compound  symmetry  case  theory  remark  result
substrate-free Hf0.5Zr0.5O2 film 6 cation layers thick, cut parallel to the (101) plane of the tetragonal P42/nmc crystal  -  indexed on a 3.6 × 3.6 × 5.2 Å cell, Hf and Zr in alternate planes, with 2 H2O taken up on each face, doped with 2 Gd for Hf and 1 O vacancy per 45 Å² cell, dopants in the middle layers  LDA on r²SCAN+rVV10 geometries  not checked against measurements  solution energy relative to bixbyite Gd2O3 and monoclinic HfO2 -0.442 eV per Gd
CrF3(01-12) at its fivefold site  -  reaction Cr* + 3 F* + 2 Al(CH3)3(g) → Cr vacancy + CrF(CH3)2(g) + 2 AlF(CH3)2(g) at a top Cr atom (originally bonded to 5 F), 1.27 nm² cell  r²SCAN+rVV10  this method missed its lab check on which materials etch; includes a rearrangement of the surface  net reaction energy per atom removed 5.06 eV
β-Si3N4(0001) with 6.0 NH2 and 6.0 NH per nm²  -  reaction N-H* + Al2Me6 → N-Al2Me5* + CH4 (first ligand exchange), 1.50 nm² cell  rev-vdW-DF2//r²SCAN+rVV10  not checked against measurements  reaction energy from separated reactants to separated products -0.73 eV; energy of reaction ΔEr at the most favourable site studied (reactants and products both separated) -1.96 eV; ΔE_rxn from separated reactants to products still adsorbed on the surface -0.90 eV; volatile by-product desorption energy 0.16 eV
reaction AlH2(Me-amd)* → AlH2* + Me-amd* on Al/Cu-terminated η2-CuAl(001) (axes b < c < a)  -  Me-amd: N,N'-dimethylacetamidinate  rev-vdW-DF2  -  Al-N bond length in the transition state (breaking bond) 3.58 Å; imaginary frequency of the transition state (magnitude, rigid slab) 24 cm-1; net Bader charge of the adsorbate at the transition state -0.85 e; zero-point vibrational energy correction to the forward reaction barrier -0.01 eV
cubic Au  Fm-3m  Ca replacing Au at the coherent twin interface with (111) twin plane, bulk site taken as the zero of energy  PBEsol on rescaled r²SCAN geometries (VASP)  not checked against measurements  relative energy of the site with local hexagonal stacking at a distance of 0.0 Å from the middle of the fault -0.010 eV; segregation energy in a cubic-stacked layer 2.4 Å from the fault centre -0.019 eV
hexagonal Os  P63/mmc  vacancy-mediated Ni diffusion, substituting for Os, as a complex with a vacant Os site  optB86b-vdW on r²SCAN geometries  the same calculation in r2SCAN missed its lab check on differences between solutes  Ea for diffusion, equilibrium cv 5.80 eV; extrinsic diffusion activation energy (fixed vacancy concentration) 2.50 eV
bixbyite In2O3  -  interstitial H atom neighboring a N substitutional on O (H(i)–N(O)), N↑ − N↓ equivalent to 0 μB at q = +2 and 1 μB at q = +1, higher-lying local minimum at q = +2  HISS  one charge is never the lowest (negative U); a lower electronic state was found; one vibration describes it poorly; the host also self-traps holes; such barriers missed their lab check, and real ones can be far lower  classical barrier to hole trapping by the defect in charge state +1, from configuration-coordinate curves 0.34 eV
monoclinic ZrO2  P21/c  Y substitutional on Zr neighboring an Y substitutional on Zr (YZr–YZr), most stable geometry for each charge state  HSE06 hybrid DFT  not checked against measurements  lowest principal value of the force dipole tensor at defect charge q = 0 (positive when it dilates the crystal) 7.6 eV; middle principal value of the elastic dipole tensor Pij at q = 0 (positive = expands the crystal) 17.6 eV; elastic dipole tensor, max. principal value (q = 0, > 0 for expansion) 24.5 eV
3C-SiC  F-43m  P on Si's site next to a vacancy of C, 3C polytype, charge +2, spin 1/2, about C3v symmetry, nucleus: Si with 4 C at 1.87 to 1.91 Å, 3.03 Å from the atom with the most spin, mean of 3 alike  r²SCAN on HSE06 geometries  the isotropic part lacks core polarization  isotropic part of the ²⁹Si hyperfine tensor -21.0 MHz; ²⁹Si anisotropic hyperfine parameter b (with A∥ = a + 2b) -3.23 MHz
cubic TiN  Fm-3m  boron atoms randomly occupying nitrogen lattice sites, 6% of N sites, equivalent to 2.9 per 100 total lattice sites, no thermal vibrations, isotropic average  LDA + Kubo-Greenwood on PBEsol geometries  -  electrical resistivity in the T → 0 limit 5.6 μΩ-cm; ρ_res/c (c = defect concentration) 1.9 μΩ cm per % of sites
reaction Ni(tmeda)Cl2* + Al(CH3)3* → Ni(tmeda)Cl* + Al(CH3)3Cl* on Al-terminated NiAl(100)  -  tmeda: tetramethylethylenediamine  harmonic transition-state theory on rev-vdW-DF2  this method missed its lab check on barriers; a bond is so stretched that an adsorbate may be little more than its pieces; the barrier may be far too high, as the path may not begin at the reactant's lowest pose; only an estimate, as no saddle converged  log10 of the reverse rate coefficient in s⁻¹ per surface site at 300 °C, for unit coverages of the reacting species 10.2
isolated Rh atom dissolved in bond-switching-generated amorphous SiO2 of standard density  -  charge q = +3, EF − E_VBM = Eg/2, mean of the per-cell minimum-energy sites  DD-PBE0 on r²SCAN geometries  not checked against measurements; the glass is a bond-switching model  E_sol (ref. free Rh atom) 4.95 eV
amorphous multicomponent oxide with In, Ga and Zn cations in a mole ratio of 1:1:4  -  O atom (bonded to 2 In, 1 Ga and 1 Zn; 3.96 Å from the defect) at an O vacancy holding one H (charge -1; as H on metal; the missing O was bonded to 1 In and 2 Zn; nearest metals Zn at 1.6 Å, Zn at 1.8 Å, In at 1.8 Å, In at 2.8 Å and Zn at 2.8 Å)  r2SCAN meta-GGA  not checked against measurements; a learned potential made the glass; metals trap two of the electrons, and in HSE06 such forms are almost never as stable as charge +1; without the cell's charged background, about 0.2 eV higher per unit of positive charge; with the core hole its sign may differ  O 1s BE shift (initial state only) vs. mean O BE of the defect-free film -0.09 eV; O 1s BE shift (initial state only, same atom, defective minus pristine) -0.10 eV
reaction TaI5(g) + NH3(g) → TaN(s) + 3/2 H2(g) + 5/2 I2(g)  -  -  optB88-vdW//rev-vdW-DF2  this method missed its lab check, putting depositions too far uphill  ΔEel for the reaction 1.70 eV; free energy change of the reaction at 200 °C, 1 bar of each gas 0.35 eV; free energy change of the reaction at 300 °C, 1 bar of each gas 0.14 eV; free energy change of the reaction at 400 °C, 1 bar of each gas -0.06 eV
shorted PbZr0.5Ti0.5O3-based FeCAP (P4mm phase, (001) orientation) with Rh(001) electrodes  -  16 cation planes thick, ending in (Zr,Ti)O2 below and PbO above, ordered alloy, fcc Rh strained to fit the film, single domain, polarized toward the top interface, planes counted from the interface that the polarization points away from  r²SCAN+rVV10  not checked against measurements; the electrode is strained by up to 6.0%  out-of-plane polar cation–anion displacement in cation layer 7 0.35 Å; out-of-plane polar cation–anion displacement in cation layer 8 0.47 Å; out-of-plane polar cation–anion displacement in cation layer 9 0.35 Å; out-of-plane polar cation–anion displacement in cation layer 10 0.47 Å; out-of-plane polar cation–anion displacement in cation layer 11 0.35 Å; out-of-plane polar cation–anion displacement in cation layer 12 0.47 Å
MoN  Pnma  O migration by the interstitial mechanism, at rest O takes a site of N and pushes that atom out  PBEsol on rescaled r²SCAN geometries  not checked against measurements; the lowest interstitial has a host atom off its site, which may take a high barrier to reach; in the undisturbed crystal it would dissolve less, bind to vacancies much more strongly and perhaps move faster; the small cell strains the saddle, raising its energy; one hop wasn't confirmed by a DFT saddle, so a barrier may be higher; a lower path may have been missed; reaching this path from the most stable site may cost more  Em (3D diffusion, without ZPE) 3.28 eV; migration energy Em for three-dimensional diffusion including r2SCAN ZPE 3.31 eV